Computed values

compound  case  functional  remark  result
unsupported (110) nanosheet comprising 8 cationic layers of orthorhombic Pca21-HfO2  c as the polar axis, uptake of 2 H2O per surface in a 36 Å² cell  LDA on r2SCAN+rVV10 geometries  not checked against measurements; sensitive to the arrangement of H  abs. face-to-face vacuum-level offset 0.01 eV
isolated slab with 8 metal-atom layers built from bulk P21/c ZrO2 in the (110) orientation  substitutional NH on O sites, 3 per side per 39 Å² cell  HSE06 on r2SCAN+rVV10 geometries  not checked against measurements; sensitive to the arrangement of H  abs. face-to-face vacuum-level offset 0.00 eV; ionisation energy minus that of the adsorbate-free film (taken from the bulk valence band edge, mean of both sides) -0.72 eV